Calculated properties

At the LDA (VWN) level, cubic Hf₇Ta (#229) (remark: doubtful: it includes the strain energy of another functional's geometry) shows a ΔE_mix vs. Im3̄m Ta and Im3̄m Hf of 29.14 meV per atom.